Calculated properties

a-Ta$_2$O$_5$ between two TiN(001) contacts, model's 3 Ta atoms bonded to seven O in the amorphous Ta2O5 in a stack; PBEsol on r²SCAN geometries (remark: atoms' shifts narrowly missed their lab check; one small model of the interface; the shift's zero is unsure by a few tenths of an eV); mean initial-state Ta 4f binding-energy shift (relative to the mean line 3 to 5.5 Å from the metal in the amorphous Ta2O5) 0.35 eV; lowest initial-state Ta 4f binding-energy shift (relative to the mean line 3 to 5.5 Å from the metal in the amorphous Ta2O5) 0.26 eV; highest initial-state Ta 4f binding-energy shift (relative to the mean line 3 to 5.5 Å from the metal in the amorphous Ta2O5) 0.45 eV